DFT results

amorphous SiO2 surface with an OH density of 4.1 nm⁻², reaction O-H* + Ta(NtBu)(NMe2)3 → O-Ta(NtBu)(NMe2)2* + HNMe2 (Ta(NtBu)(NMe2)3 = (tert-butylimido)tris(dimethylamido)tantalum), supercell area of 1.45 nm² by HSE06-D3(BJ)//r2SCAN+rVV10 (remark: not checked against measurements; one patch of a glass that a learned potential made; the slab has a lower form) → reaction energy with the products still adsorbed, referenced to the separated reactants -2.19 eV, ΔE, separated reactants → separated products -1.52 eV, reaction energy from the separated reactants to the separated products, with the surface annealed -1.66 eV, E_des of the gaseous product 0.67 eV
gas-phase reaction SiH2Cl2 → SiHCl + HCl by r2SCAN+rVV10//PBE0-D3(BJ) (remark: not checked against measurements) → molar reaction enthalpy at 298 K 299.2 kJ/mol